DFT results

YAgSe2 (Cm) | r2SCAN meta-GGA | Ag–Se nearest-neighbor distance: 2.68 Å | Y–Se nearest-neighbor distance: 2.82 Å
BiAuS2 (R-3m) | HSE06 hybrid DFT | computed direct band gap: 2.40 eV | computed SOC-corrected band gap: 0.80 eV | computed direct band gap with SOC: 1.66 eV
WZn6 (Fm-3m) | r2SCAN meta-GGA (remark: metallic, and in good metals electrons carry most of the heat) | K/μ: 1.98 | speed of longitudinal sound waves: 4.72 km s⁻¹ | transverse sound velocity: 2.59 km s⁻¹ | average acoustic velocity: 2.89 km s⁻¹ | Debye temperature: 343 K | minimum lattice thermal conductivity: 0.88 W m⁻¹ K⁻¹
Ba3MgIn3 (C2/m) | r2SCAN meta-GGA | computed E_gap: 0.00 eV